First-principles data

K3Sc2V3O12 (C2/c) by DFT (r2SCAN) → electronic permittivity 3.56, lowest optical vibration 63 cm⁻¹, highest vibration at Γ, with the longitudinal shift 1000 cm⁻¹, width of negative permittivity between 770 and 1250 cm⁻¹ 28 cm⁻¹
PtGa2HfSe6 (P3m1), temperature: 300 by Boltzmann equation in PET-MAD, on a structure that the potential relaxed and DFT didn't → mean lattice thermal conductivity at 300 K by the Boltzmann equation in a learned potential 12.50 W/(m K), lattice thermal conductivity in its best direction at 300 K by the Boltzmann equation in a learned potential 18.60 W/(m K), lattice thermal conductivity in its worst direction at 300 K by the Boltzmann equation in a learned potential 0.31 W/(m K), ratio of the best direction's lattice thermal conductivity to the worst's at 300 K by the Boltzmann equation in a learned potential 60.63, mean lattice thermal conductivity with one isotope of each element at 300 K by the Boltzmann equation in a learned potential 13.02 W/(m K), mean width of the phonons, as a share of their frequency, at 300 K by the Boltzmann equation in a learned potential 1.3 %
AgInHfBr6 (R3, rhombohedral) by vdW-DF-cx → density 5.37 g/cm³
CaCd2P2 (P-3m1, trigonal) by hybrid DFT (HSE06) → assured density-of-states mass of the electrons in HSE06 0.14 mₑ, complexity factor of the holes in HSE06 1.3, density-of-states mass of the holes in HSE06 0.69 mₑ, hole mass in HSE06, in the lightest direction 0.52 mₑ, hole mass in HSE06, in the heaviest direction 0.60 mₑ, least vertical distance from the holes' band to the next, near its edge, in HSE06 0.02 eV